Calculated properties

Cu₁₀ZnFe₄Sn₅S₂₀ (I4̄2m) by r²SCAN → shear modulus 29.9 GPa, Young's modulus 79.4 GPa, Poisson ratio 0.33, density 4.54 g/cm³, hydrostatic bulk modulus 76.5 GPa, universal anisotropy index 1.0
HfTiRh₄Zn₂ (P4/mmm) by r²SCAN → interband ε2 (3 eV) 20, interband ε2 (5 eV) 11
Cs₂CoSiO₄ (Cmc2₁) by r2SCAN+U → electrons per atom (filled shells, O 2p) 5.2, band centre from the valence band top (filled shells, O 2p) -2.77 eV
Ca5MgSe6 (C2/m) by r2SCAN+rVV10 → calculated least direct gap 3.22 eV
RhAu₆Zn₁₂ (R3̄m) by r²SCAN → reflectance (450 nm) 68 %, reflectance (550 nm) 71 %, reflectance (633 nm) 69 %, reflectance (650 nm) 69 %
Sn₃Se₂S₂ (C2/m) by r2SCAN+rVV10 → bulk over shear modulus 2.58, longitudinal sound speed 2.66 km/s, transverse sound speed 1.34 km/s, mean sound speed 1.50 km/s, Debye temperature 148 K, minimum lattice thermal conductivity 0.32 W/(m K)
TbAg(C₂O₄)(SO₄)·H₂O (C2/m) by r2SCAN+rVV10 → field gradient Vzz (Ag) 9.39 ×10²¹ V/m², field gradient's asymmetry (Ag) 0.75, field gradient Vzz (S) -1.60 ×10²¹ V/m², field gradient's asymmetry (S) 0.13, quadrupole coupling size (S) 2.68 MHz, highest NQR line (S) 1.34 MHz
Ni5Sb (Cmme) by r²SCAN → net moment 0.00 μB per atom
Sc2Cu3Au (P4mm) by r²SCAN → interband ε2 (3 eV) 10, interband ε2 (5 eV) 9.8
CuScOS (R3̄m) by r²SCAN → hole mass (in the ab plane) 0.93 m_e, hole mass (along c) 6.0 m_e
CoPO₄ (Pna2₁) by r2SCAN+U → elastic constant (C11) 33.0 GPa, elastic constant (C12) 12.2 GPa, elastic constant (C13) 9.4 GPa, elastic constant (C22) 27.2 GPa, elastic constant (C23) 7.8 GPa, elastic constant (C33) 22.2 GPa
SrPdPtO₆ (P312) by r²SCAN → gap slope with pressure -4.7 meV/GPa, calculated gap slope with log volume 0.43 eV, calculated least direct gap slope with log volume -0.55 eV, log moment slope with log volume 0.26, hydrostatic bulk modulus 92.1 GPa